Calculations on the (11-20) surface of hexagonal-diamond Ge (P63/mmc) (12.2 Å film, hydrogen-capped) with GGA-PBE yield a centre-to-centre vertical distance between the film's highest and lowest atoms other than hydrogen of 10.03 Å and a smallest separation between two non-hydrogen atoms of 2.460 Å.
Calculations on the (0001) surface of SnGe (R3̄m) (hydrogen-terminated film, 7.2 Å thick) with GGA-PBE yield a centre-to-centre vertical distance between the film's highest and lowest atoms other than hydrogen of 4.173 Å and a smallest separation between two non-hydrogen atoms of 2.478 Å.
Calculations on the (111) surface of α-tin (hydrogen-terminated film, 7.5 Å thick) with GGA-PBEsol yield a centre-to-centre vertical distance between the film's highest and lowest atoms other than hydrogen of 4.587 Å and a smallest separation between two non-hydrogen atoms of 2.805 Å.
Calculations on the (100) surface of SiGe (Iba2) (13.5 Å film, hydrogen-capped) with GGA-PBEsol yield a centre-to-centre vertical distance between the film's highest and lowest atoms other than hydrogen of 11.35 Å and a smallest separation between two non-hydrogen atoms of 2.369 Å.
Calculations on the (010) surface of SnSi₂ (Imm2) (hydrogen-terminated film, 18.4 Å thick) with GGA-PBEsol yield a centre-to-centre vertical distance between the film's highest and lowest atoms other than hydrogen of 16.30 Å and a smallest separation between two non-hydrogen atoms of 2.346 Å.
Calculations on the (101̄0) surface of 2H-silicon carbide (hydrogen-terminated film, 21.4 Å thick) with GGA-PBE yield a centre-to-centre vertical distance between the film's highest and lowest atoms other than hydrogen of 19.59 Å and a smallest separation between two non-hydrogen atoms of 1.881 Å.
Calculations on the (100) surface of GeSi₃ (C2/m) (hydrogen-terminated film, 6.3 Å thick) with LDA yield a centre-to-centre vertical distance between the film's highest and lowest atoms other than hydrogen of 3.851 Å and a smallest separation between two non-hydrogen atoms of 2.330 Å.
With GGA-PBE, we obtain for the (112̄0) surface of SnSi₃ (P3m1) (hydrogen-terminated film, 8.1 Å thick) a centre-to-centre vertical distance between the film's highest and lowest atoms other than hydrogen of 6.372 Å and a smallest separation between two non-hydrogen atoms of 2.373 Å.
Calculations on the (100) surface of Ge₂Si (Imma) (hydrogen-terminated film, 4.0 Å thick) with r²SCAN yield a centre-to-centre vertical distance between the film's highest and lowest atoms other than hydrogen of 2.020 Å and a smallest separation between two non-hydrogen atoms of 2.336 Å.
Calculations on the (010) surface of Si₃GeSn₂ (Cm) (hydrogen-terminated film, 8.2 Å thick) with GGA-PBE yield a centre-to-centre vertical distance between the film's highest and lowest atoms other than hydrogen of 6.489 Å and a smallest separation between two non-hydrogen atoms of 2.357 Å.
With r²SCAN, we obtain for the (112̄0) surface of Si₂GeSn (R3m) (hydrogen-terminated film, 8.3 Å thick) a centre-to-centre vertical distance between the film's highest and lowest atoms other than hydrogen of 6.334 Å and a smallest separation between two non-hydrogen atoms of 2.391 Å.
With GGA-PBEsol, we obtain for the (11-20) surface of SnSiGe2 (P3m1) (8.2 Å film, hydrogen-capped) a centre-to-centre vertical distance between the film's highest and lowest atoms other than hydrogen of 6.428 Å and a smallest separation between two non-hydrogen atoms of 2.405 Å.